DFT results

bare β-Ga₂O₃ (010) surface, surface Ga atom (bonded to 3 O, and to O of the adsorbate; level with the adsorbate-free surface's top heavy atom) beside reacted AlMe2(OiPr) (split into C4H10AlO (on Ga and O) and CH3 (on Ga)), surface concentration Γ = 0.73 nm⁻²; HSE06 ΔSCF on r²SCAN+rVV10 geometries (remark: its lab check passed, but had no case like this; the surface is metastable, as it has a lower form; other products may be lower); XPS chemical shift of Ga 2p3/2 from the substrate component: 0.40 eV
intermediate of the gas-phase ligand exchange MoO2I2 + Al(N(CH3)2)3 → MoO2(N(CH3)2)I + Al(N(CH3)2)2I, singlet spin state, old bonds retained alongside the new; ωB97X-D3(BJ); molar entropy at 298 K and 1 bar referenced to the isolated reactants: -195.0 J/(mol K); q_Hirshfeld (first reactant fragment): -0.02 e
2H-molybdenum disulfide (P6₃/mmc), C(S)-N(S) associate, 2H polytype, at the measured lattice, charge -1, C3v symmetry, local vibrational mode: the 3rd highest of 4, 2-fold degenerate; DFT (r2SCAN); harmonic frequency: 642 cm⁻¹; harmonic frequency from the reduced set of displacements used to compare functionals: 644 cm⁻¹; harmonic frequency ω with nitrogen-15 substituted for the defect's nitrogen-14 atom: 622 cm⁻¹
wurtzite Zn0.67Mg0.33O with La on 4.17% of the cation sites and compensating vacancies on 2.08% of the cation sites, stress-free, one quasi-random Zn29Mg16La2O48 cell, lowest unconstrained path found for polarization reversal in 48 formula units; r²SCAN+rVV10; cell volume per cation at the saddle point: 23.14 Å^3; axial ratio c/a of the saddle-point configuration: 1.324; calculated bandgap (at the transition state): 2.18 eV
Cu diffusion along the coincidence interface of Ru(0001) with bcc Ta(110), 6:5 surface cells in registry, relative rotation 19.5°, tantalum strained by 0.2% and -1.8%; DFT (r2SCAN) (remark: this method missed its lab check; an idealized interface); substitutional Cu energy relative to the most stable Cu site there: 0.00 eV
single Sb adatom on the Au(111) surface; transition-state theory on r²SCAN+rVV10 (remark: this method missed its lab check on barriers); k_hop per path along the easiest direction (T = 25 °C): 5.6e+08 s⁻¹; k_hop per path along the easiest direction (T = 100 °C): 3e+09 s⁻¹; k_hop per path along the easiest direction (T = 250 °C): 2.1e+10 s⁻¹; k_hop per path along the easiest direction (T = 400 °C): 6e+10 s⁻¹
Ge-Ge bond oxidation by aqueous H₂SO₅ in wet etching of germanium (modeled as a GeH(GeH₃)₂-GeH₃ cluster), 3 additional explicit water molecules, 1 M preassociated etchant, single-step oxidation; ωB97M-V/SMD//B3LYP-D4 (remark: this method missed its lab check); Gibbs free energy of the reactant complex relative to the separated reactants at 25 °C: 27.0 kJ mol⁻¹; ΔG_PC relative to isolated reactants (T = 25 °C): -351.6 kJ mol⁻¹
non-crystalline In–Ga–Zn oxide with [In]:[Ga]:[Zn] = 2:1:3, O atom (bonded to 4 In; 3.06 Å from the defect) at an O vacancy holding one H (charge -1; as H on metal; the missing O was bonded to 2 In and 2 Zn; nearest metals Zn at 1.7 Å, In at 1.8 Å, Zn at 2.0 Å, In at 2.4 Å and In at 3.5 Å); DFT (r2SCAN) (remark: such values missed their lab check; a learned potential made the glass; it may ionize in a larger cell; metals trap two of the electrons, and in HSE06 such forms are almost never as stable as charge +1); C_Q(¹⁷O): 1.57 MHz; η_Q: 0.69
hexagonal ruthenium (P6₃/mmc), brittle cleavage along a (0001) sheet of Os solutes occupying Ru lattice sites, Os coverage 3.95 atoms nm⁻² or 1 per 4 primitive 1×1 cells, no net cell charge, cleavage through a 2.13 Å interlayer gap; RPBE on rescaled r²SCAN geometries (remark: not checked against measurements); relaxed W_sep (total for the two surfaces): 4.96 J/m^2
Ru(EtCp)2 adsorbed on bare Al(111), coverage 0.91 per nm², intact; rev-vdW-DF2 (remark: the same calculation in r2SCAN+rVV10 missed its lab check); binding energy to the surface (negative if bound): -0.73 eV
initially clean amorphous HfO₂ after adsorption of 15.1 HCl/nm², reaction HCl(g) → HCl(surface, split or whole), 1.20 nm^2 surface supercell; rev-vdW-DF2//r²SCAN+rVV10 (remark: not checked against measurements; a rebuilt layer, which a real surface needn't reach; one patch of a glass that a learned potential made); mean ΔE_rxn from 10.0 nm⁻² up to this coverage: -0.58 eV
monoclinic HfO₂ (P21/c) containing La dopants clustered on neighbouring sites at 12.5% of the cation sites, with vacancies on 3.12% of the O sites compensating their charge, supercell of Hf₂₈La₄O₆₂, σ_ij = 0 for all components; r²SCAN+rVV10 (remark: not checked against measurements; the polar phase is strongly distorted); energy difference from the polar Pca2_1 phase, E − E(Pca2_1): -5.2 meV per formula unit
bare, unpassivated (111) Cu₂O, surface Cu atom (bonded to O, and to N of the adsorbate; 0.3 Å below the adsorbate-free surface's top heavy atom) beside intact adsorbed SiMe2(NMe2)2, surface concentration Γ = 0.81 nm⁻²; r²SCAN+rVV10 (remark: another termination may be more stable; the surface is metastable, as it has a lower form); copper–oxygen bond length: 1.88 Å; Cu–N bond length to the adsorbate: 1.97 Å
bixbyite yttrium oxide, Si(Y), charge +2, C1 but nearly C2 symmetry, local vibrational mode: the 3rd highest of 4; DFT (r2SCAN) (remark: its lab check passed, but had no case like this); isotopic shift Δν in the harmonic approximation (³⁰Si relative to ²⁸Si at the Si atom of the defect): -10.5 cm⁻¹; harmonic isotopic shift on replacing ¹⁶O with ¹⁸O at a site 1.69 Å from the defect's Si: -17.5 cm⁻¹
(111) face of bare platinum, ordered monolayer of the amine C10H6F17N (R-NH2 → RNH2*, R = 1H,1H,2H,2H-perfluorodecyl), packing density 3.75 molecules/nm², 1 per supercell; optB88-vdW on rev-vdW-DF2 geometries (remark: not checked against measurements; noisy by about 0.05 eV); work function of the unfunctionalized surface: 5.98 eV
W(110)-(2×1)-O (θ = 1/2, 3-fold hollow sites), surface W atom (bonded to H, O and 10 W, and to O of the adsorbate; 1.1 Å below the adsorbate-free surface's top heavy atom) beside the adsorbed product of the step H2O → OH* + H* (H2O dissociates at a bond to H), surface concentration Γ = 0.88 nm⁻²; PBEsol ΔSCF on r²SCAN+rVV10 geometries (remark: its lab check passed, but had no case like this; the product may have lower forms); W 4f7/2 BE (vs. E_F, one-point calibration to experiment): 31.72 eV; XPS chemical shift of W 4f7/2 from the substrate component: 0.33 eV